{"formula": "amorphous Ga-Zn oxide (Ga:Zn = 1:2)", "case": "Ga atom (neighbours O at 1.79, 1.83 and 1.85 Å; nearest metal Ga at 2.88 Å; 1.65 Å from the defect) at an O vacancy (charge +1; the missing O was bonded to 3 Ga; nearest metals Ga at 1.6 Å, Ga at 1.9 Å, Ga at 2.4 Å, Zn at 3.5 Å and Zn at 3.7 Å)", "xc": "HSE06 on r2SCAN geometries", "remark": "a learned potential made the glass; this form is never the stable one in HSE06", "s-orbital spin population in the atom's PAW sphere [electrons]": 0.049, "atomic p spin population (PAW sphere) [electrons]": 0.080, "d spin density integrated over the atom's PAW sphere [electrons]": 0.015}
{"formula": "amorphous InGaZnO_x (In/Ga/Zn molar ratio 1/3/6)", "case": "Zn atom (neighbours O at 1.94, 2.00, 2.11, 2.28 and 2.41 Å; nearest metal Ga at 2.93 Å; 4.37 Å from the defect) at an O vacancy (charge +1; the missing O was bonded to 2 Ga and 1 Zn; nearest metals Ga at 1.8 Å, Zn at 2.2 Å, Ga at 2.3 Å, Zn at 3.1 Å and Ga at 3.1 Å)", "xc": "r2SCAN meta-GGA", "remark": "a learned potential made the glass; it may ionize in a larger cell; this form is never the stable one in HSE06", "s-orbital spin population in the atom's PAW sphere [electrons]": 0.004, "atomic p spin population (PAW sphere) [electrons]": 0.000, "d spin density integrated over the atom's PAW sphere [electrons]": 0.000}
{"formula": "amorphous InGaZnO_x (In/Ga/Zn molar ratio 1/4/1)", "case": "Ga atom (neighbours O at 1.90, 1.93, 1.93, 1.98 and 2.02 Å; nearest metal Ga at 2.97 Å; 3.43 Å from the defect) at interstitial H (charge 0; as H on metal; nearest metals Zn at 2.0 Å, Ga at 2.1 Å, Ga at 2.6 Å, Ga at 2.9 Å and Ga at 3.2 Å)", "xc": "LAK on r2SCAN geometries", "remark": "a learned potential made the glass; this form is never the stable one in HSE06", "s-orbital spin population in the atom's PAW sphere [electrons]": -0.001, "atomic p spin population (PAW sphere) [electrons]": -0.001, "d spin density integrated over the atom's PAW sphere [electrons]": 0.000}
{"formula": "am-InGaZnO4", "case": "O atom (neighbours Zn at 1.92 Å (which has 4 O), In at 2.06 Å (5 O), In at 2.18 Å (6 O); 2.48 Å from the defect) at interstitial H (charge 0; as H on metal; nearest metals Zn at 1.7 Å, Zn at 1.8 Å, In at 2.4 Å, Zn at 2.5 Å and In at 3.2 Å)", "xc": "HSE06 on r2SCAN geometries", "remark": "a learned potential made the glass; this form is never the stable one in HSE06", "s-orbital spin population in the atom's PAW sphere [electrons]": 0.003, "atomic p spin population (PAW sphere) [electrons]": 0.096}
{"formula": "amorphous Ga-Zn oxide (Ga:Zn = 5:1)", "case": "Ga atom (neighbours O at 1.78, 1.82, 1.88 and 1.88 Å; nearest metal Ga at 2.98 Å; 4.59 Å from the defect) at an O vacancy (charge +1; the missing O was bonded to 2 Ga and 1 Zn; nearest metals Ga at 1.9 Å, Ga at 1.9 Å, Zn at 2.6 Å, Ga at 3.1 Å and Ga at 3.3 Å)", "xc": "LAK on r2SCAN geometries", "remark": "a learned potential made the glass; this form is never the stable one in HSE06", "s-orbital spin population in the atom's PAW sphere [electrons]": 0.003, "atomic p spin population (PAW sphere) [electrons]": 0.005, "d spin density integrated over the atom's PAW sphere [electrons]": 0.001}
{"formula": "amorphous ternary oxide containing indium and gallium in a mole ratio of 1 to 2", "case": "In atom (neighbours O at 2.07, 2.09, 2.11, 2.18 and 2.44 Å; nearest metal Ga at 3.12 Å; 2.35 Å from the defect) at an O vacancy (charge +1; the missing O was bonded to 2 In and 1 Ga; nearest metals Ga at 1.7 Å, In at 2.0 Å, In at 2.3 Å, Ga at 3.4 Å and Ga at 3.4 Å)", "xc": "HSE06 on r2SCAN geometries", "remark": "a learned potential made the glass; this form is never the stable one in HSE06", "s-orbital spin population in the atom's PAW sphere [electrons]": 0.004, "atomic p spin population (PAW sphere) [electrons]": 0.002, "d spin density integrated over the atom's PAW sphere [electrons]": 0.002}
{"formula": "amorphous ternary oxide containing indium and zinc in a mole ratio of 1 to 2", "case": "In atom (neighbours O at 2.09, 2.09, 2.10, 2.15 and 2.33 Å; nearest metal Zn at 3.11 Å; 4.37 Å from the defect) at an O vacancy (charge +1; the missing O was bonded to 4 In; nearest metals In at 1.9 Å, In at 2.0 Å, In at 2.5 Å, Zn at 2.9 Å and In at 3.0 Å)", "xc": "LAK on r2SCAN geometries", "remark": "a learned potential made the glass; it may ionize in a larger cell; this form is never the stable one in HSE06", "s-orbital spin population in the atom's PAW sphere [electrons]": 0.001, "atomic p spin population (PAW sphere) [electrons]": 0.000, "d spin density integrated over the atom's PAW sphere [electrons]": 0.000}
{"formula": "amorphous ternary oxide containing gallium and zinc in a mole ratio of 2 to 1", "case": "O atom (neighbours Ga at 1.84 Å (which has 4 O), Zn at 1.96 Å (4 O), Zn at 2.05 Å (4 O); 5.2 Å from the defect) at an O vacancy (charge +1; the missing O was bonded to 3 Ga; nearest metals Ga at 1.5 Å, Ga at 2.2 Å, Ga at 2.6 Å, Zn at 3.3 Å and Ga at 3.3 Å)", "xc": "LAK on r2SCAN geometries", "remark": "a learned potential made the glass; this form is never the stable one in HSE06", "s-orbital spin population in the atom's PAW sphere [electrons]": 0.008, "atomic p spin population (PAW sphere) [electrons]": 0.059}
{"formula": "amorphous InGaZnO_x (In/Ga/Zn molar ratio 4/2/3)", "case": "In atom (neighbours O at 2.08, 2.11, 2.16, 2.18 and 2.23 Å; nearest metal In at 3.30 Å; 2.34 Å from the defect) at an O vacancy (charge +1; the missing O was bonded to 4 In; nearest metals In at 2.2 Å, In at 2.3 Å, In at 2.4 Å, In at 2.5 Å and In at 3.2 Å)", "xc": "HSE06 on r2SCAN geometries", "remark": "a learned potential made the glass; it may ionize in a larger cell; this form is never the stable one in HSE06", "s-orbital spin population in the atom's PAW sphere [electrons]": 0.018, "atomic p spin population (PAW sphere) [electrons]": 0.007, "d spin density integrated over the atom's PAW sphere [electrons]": 0.004}
{"formula": "amorphous ternary oxide containing indium and zinc in a mole ratio of 1 to 1", "case": "In atom (neighbours O at 2.12, 2.13, 2.20 and 2.21 Å; nearest metal Zn at 3.02 Å; 1.86 Å from the defect) with the most spin in its sphere at an O vacancy (charge +1; the missing O was bonded to 2 In and 1 Zn; nearest metals In at 1.9 Å, In at 2.0 Å, Zn at 2.1 Å, Zn at 3.4 Å and Zn at 3.4 Å)", "xc": "r2SCAN meta-GGA", "remark": "a learned potential made the glass; it may ionize in a larger cell; this form is never the stable one in HSE06", "s-orbital spin population in the atom's PAW sphere [electrons]": 0.096, "atomic p spin population (PAW sphere) [electrons]": 0.067, "d spin density integrated over the atom's PAW sphere [electrons]": 0.002}
{"formula": "amorphous ternary oxide containing indium and gallium in a mole ratio of 1 to 5", "case": "Ga atom (neighbours O at 1.83, 1.88, 1.97, 2.01 and 2.04 Å; H at 2.05 Å; nearest metal Ga at 2.98 Å; 2.03 Å from the defect) at an O vacancy holding one H (charge 0; as H on metal; the missing O was bonded to 3 Ga; nearest metals Ga at 1.8 Å, Ga at 2.0 Å, Ga at 2.7 Å, Ga at 3.1 Å and Ga at 3.4 Å)", "xc": "HSE06 on r2SCAN geometries", "remark": "a learned potential made the glass; this form is never the stable one in HSE06", "s-orbital spin population in the atom's PAW sphere [electrons]": 0.005, "atomic p spin population (PAW sphere) [electrons]": 0.005, "d spin density integrated over the atom's PAW sphere [electrons]": 0.002}
{"formula": "amorphous ternary oxide containing gallium and zinc in a mole ratio of 1 to 1", "case": "Zn atom (neighbours O at 1.94, 1.94, 1.98 and 2.15 Å; H at 1.87 Å; nearest metal Ga at 2.98 Å; 1.87 Å from the defect) at interstitial H (charge 0; as H on metal; nearest metals Zn at 1.8 Å, Zn at 1.9 Å, Zn at 3.0 Å, Ga at 3.2 Å and Zn at 3.3 Å)", "xc": "HSE06 on r2SCAN geometries", "remark": "a learned potential made the glass; the structure isn't a minimum in HSE06; this form is never the stable one in HSE06", "s-orbital spin population in the atom's PAW sphere [electrons]": -0.011, "atomic p spin population (PAW sphere) [electrons]": -0.003, "d spin density integrated over the atom's PAW sphere [electrons]": 0.061}
{"formula": "amorphous InGaZnO_x (In/Ga/Zn molar ratio 1/1/4)", "case": "In atom (neighbours O at 2.13, 2.14, 2.18, 2.25, 2.30 and 2.64 Å; nearest metal Zn at 2.88 Å; 4.76 Å from the defect) at an O vacancy (charge +1; the missing O was bonded to 1 Ga and 2 Zn; nearest metals Zn at 1.8 Å, Ga at 1.9 Å, Zn at 2.3 Å, Zn at 3.5 Å and Zn at 3.6 Å)", "xc": "LAK on r2SCAN geometries", "remark": "a learned potential made the glass; this form is never the stable one in HSE06", "s-orbital spin population in the atom's PAW sphere [electrons]": 0.001, "atomic p spin population (PAW sphere) [electrons]": 0.000, "d spin density integrated over the atom's PAW sphere [electrons]": 0.000}
{"formula": "amorphous InGaZnO_x (In/Ga/Zn molar ratio 1/3/2)", "case": "Zn atom (neighbours O at 1.93, 2.05 and 2.08 Å; nearest metal Zn at 2.82 Å; 2.65 Å from the defect) with the most spin in its sphere at an O vacancy holding one H (charge 0; as H on metal; the missing O was bonded to 2 Ga and 1 Zn; nearest metals Ga at 1.8 Å, Ga at 1.9 Å, Zn at 2.6 Å, Ga at 3.5 Å and Zn at 3.6 Å)", "xc": "r2SCAN meta-GGA", "remark": "a learned potential made the glass; this form is never the stable one in HSE06", "s-orbital spin population in the atom's PAW sphere [electrons]": 0.093, "atomic p spin population (PAW sphere) [electrons]": 0.061, "d spin density integrated over the atom's PAW sphere [electrons]": -0.003}
{"formula": "amorphous InGaZnO_x (In/Ga/Zn molar ratio 1/2/1)", "case": "In atom (neighbours O at 2.06, 2.10, 2.12, 2.16, 2.40 and 2.64 Å; nearest metal Ga at 3.18 Å; 4.85 Å from the defect) at an O vacancy (charge +1; the missing O was bonded to 1 In, 1 Ga and 1 Zn; nearest metals Ga at 1.9 Å, Zn at 2.0 Å, In at 2.9 Å, Ga at 3.1 Å and Ga at 3.2 Å)", "xc": "r2SCAN meta-GGA", "remark": "a learned potential made the glass; this form is never the stable one in HSE06", "s-orbital spin population in the atom's PAW sphere [electrons]": 0.002, "atomic p spin population (PAW sphere) [electrons]": 0.001, "d spin density integrated over the atom's PAW sphere [electrons]": 0.001}
{"formula": "am-Ga2O3", "case": "H atom (neighbours Ga at 1.55 Å (which has 4 O); nearest O at 2.52 and 2.56 Å) at an O vacancy holding one H (charge 0; as H on metal; the missing O was bonded to 3 Ga; nearest metals Ga at 1.2 Å, Ga at 1.8 Å, Ga at 2.5 Å, Ga at 3.1 Å and Ga at 3.2 Å)", "xc": "r2SCAN meta-GGA", "remark": "a learned potential made the glass; this form is never the stable one in HSE06", "s-orbital spin population in the atom's PAW sphere [electrons]": 0.005}